[MACE-MPA-0 (machine-learned potential)] CeHfO4 in P4/mmm (remark: doubtful: the cell and its end members may not have kept one structure): energy of mixing from CeO2 and HfO2 in the Fm-3m structure = 51.70 meV/atom